We ran HSE on a neutral missing C atom (next to 4 Hf and 2 Ta) in Hf2Ta2C3N in Pmmm, no. 47 (relative to the pure elements, supercell of 32 atoms) (remark: doubtful: it includes the strain energy of another functional's geometry) and found that its ΔEf is 1.7 eV.
When the (10-11) Ga2Al3 surface in R-3m, no. 166 (5.0 Å slab) is calculated with vdW-DF-C09 (remark: doubtful), the average DOS within approximately ±0.2 eV of the Fermi level is 0.358 states/eV per atom.
We ran GGA-PBEsol on a neutral missing I atom (site 3 of 4) in caesium tetraiodomercurate in P21, no. 4 (relative to the pure elements, supercell of 28 atoms) and found that its ΔEf is 2.0 eV.
When the (100) BaFe2Se4 surface in I4/m, no. 87 (3.8 Å slab) is calculated with r²SCAN, the magnetic moment per atom is 0.9 μB/atom.
We ran HSE on WPd5Cu4 in P4/mmm, no. 123 and found that its theoretical electronic band gap is 0.0 eV.
When the (100) surface of Ti5As2S in Pbam (10.2 Å film) is calculated with rMS-RPBEl, the work function φ is 3.5 eV.
When a substitutional Ag atom in trigonal elemental selenium in P3121, no. 152 (5.56% Ag-doped) is calculated with HSE06+D3(BJ) (remark: doubtful: a missing or small moment may come from starting with too little spin, or none), the theoretical energy separation between the highest filled and lowest empty states is 0.000 eV.
When the (010) FePt3Ga surface in C2/c, no. 15 (7.2 Å slab) is calculated with r²SCAN, the work function φ is 5.2 eV.
When Fe2Pd3Ni in C2/m, no. 12 is calculated with r²SCAN, the bulk modulus B0 is 181 GPa.
When Ti2In in I4/mmm, no. 139 is calculated with GGA-PBEsol, the average DOS within approximately ±0.4 eV of the Fermi level is 0.996 states/eV per atom.
We ran r²SCAN on substitutional Rb on the K site in potassium monoferrite in I-42d, no. 122 (substituted fraction x = 1/8) and found that its net spin magnetization integrated over the cell is 0.000 Bohr magnetons and its highest spin magnetic moment among all atomic sites is 3.642 Bohr magnetons.
When Ta2MoN3 in P-6m2, no. 187 is calculated with PET-OMat-S (machine-learned potential), the volume is 11 Å³/atom.
We ran BEEF-vdW on Au substituting for Ir in Hf3Ir2CuAl3 in P31m (1 in 6) and found that its average DOS within approximately ±0.4 eV of the Fermi level is 0.349 states/eV per atom.
When a neutral O interstitial in Sr2OsO6 in P-3 (27-atom cell, from the pure elements) is calculated with MACE-MPA-0 (machine-learned potential), the ΔEf is 0.8 eV.
When the (11-20) ZrNbRuC surface in P-6m2, no. 187 (7.8 Å slab) is calculated with HSE12s (remark: doubtful: it includes the strain energy of another functional's geometry), the surface formation energy is 2.3 J m-2.
We ran r²SCAN on substitutional Ni on the Co site in inverse Heusler Fe2CoGe (substituted fraction x = 1/8) and found that its lattice constant a is 5.690 Å, its mean dopant-site bond length (CN = 8) is 2.482 Å and its ΔV/V (per-atom volumes) is 0.060 %.
We ran r²SCAN+rVV10 on Ag substituting for Cd (site 1 of 2) in Mg2CdZnO4 in Pm (1 in 4) and found that its theoretical widest gap in the density of states around EF is 0.911 eV and its theoretical energy separation between the highest filled and lowest empty states is 0.000 eV.
We ran r²SCAN on the (110) surface of WPd3Cu2 in P4/mmm (3.9 Å film) and found that its surface formation energy is 2.0 J m-2.
We ran HSE on substitutional As on the S site (next to 1 Cu and 3 Sc) in YSc4CuS8 in R3m, no. 160 (substituted fraction x = 1/16) (remark: doubtful: it includes the strain energy of another functional's geometry) and found that its energy of substitution is 3.0 eV.
We ran r²SCAN on SnTe3 in P4/mmm and found that its average DOS within approximately ±0.2 eV of the Fermi level is 0.466 states/eV per atom.
When a neutral missing Ti atom in Ti2MnIr2CoAl2 in P-4m2, no. 115 (32-atom supercell) is calculated with HSE, the average DOS within approximately ±0.4 eV of the Fermi level is 0.200 states/eV per atom, the spin polarization ratio near the Fermi energy is 87.50 %, the net spin magnetization integrated over the cell is 20 Bohr magnetons and the highest spin magnetic moment among all atomic sites is 4.090 Bohr magnetons.
When Ag2NiCr2Se6 in C2/m, no. 12 is calculated with PBEsol+DMFT, the largest persistent d-electron local moment in the paramagnet is 3.278 Bohr magnetons and the largest unscreened (instantaneous) d-shell local moment is 3.493 Bohr magnetons.
We ran r²SCANh on Cd4Hg2SeTe5 in P3m1, no. 156 and found that its theoretical widest gap in the density of states around EF is 0.800 eV and its theoretical energy separation between the highest filled and lowest empty states is 0.800 eV.
When the (11-20) CsZnInCl6 surface in P312, no. 149 (12.9 Å slab) is calculated with GGA-PBEsol, the surface formation energy is 0.1 J m-2.
We ran MACE-MPA-0 (machine-learned potential) on a neutral missing Y atom in YPd2Al3 in P6/mmm, no. 191 (relative to the pure elements, supercell of 54 atoms) and found that its ΔEf is 4.1 eV.
When substitutional Ba on the Ca site in Ca2Rh4InGa3 in C222, no. 21 (substituted fraction x = 1/6) is calculated with r²SCAN+SOC, the average DOS within approximately ±0.4 eV of the Fermi level is 0.401 states/eV per atom.
When substitutional Cr on the Mo site in ZrWMo2S8 in P-6m2, no. 187 (substituted fraction x = 1/6) is calculated with HSE (remark: doubtful: it includes the strain energy of another functional's geometry), the energy of substitution is 2.3 eV.
When the (010) surface of InGaP2 in Cm (4.0 Å film) is calculated with HISS, the ionization potential (IP) is 6.2 eV.
When a neutral missing Co atom (next to 1 Al, 2 Co and 9 Cu) in Co4Cu7Al in Cm, no. 8 (36-atom supercell) is calculated with optPBE-vdW, the average DOS within approximately ±0.4 eV of the Fermi level is 0.804 states/eV per atom, the spin polarization ratio near the Fermi energy is -50.60 %, the net spin magnetization integrated over the cell is 13.53 Bohr magnetons and the highest spin magnetic moment among all atomic sites is 1.310 Bohr magnetons.
When a neutral missing Pb atom (next to 2 S and 4 Se) in Pb3SnS2Se2 in Cmmm, no. 65 (relative to the pure elements, supercell of 32 atoms) is calculated with HSE (remark: doubtful: it includes the strain energy of another functional's geometry), the ΔEf is 1.2 eV.
When a neutral missing N atom in Ca2La4As3N2 in I4/mmm, no. 139 (33-atom supercell) is calculated with HISS, the average DOS within approximately ±0.4 eV of the Fermi level is 0.268 states/eV per atom.
When titanium digermanide in Pnma, no. 62 is calculated with GGA-PBEsol, the R(589 nm) is 54.87 %, the index of refraction at 589 nm is 4.133, the extinction coefficient κ (λ = 589 nm) is 3.207, the index of refraction at 193 nm is 1.145 and the extinction coefficient κ (λ = 193 nm) is 3.077.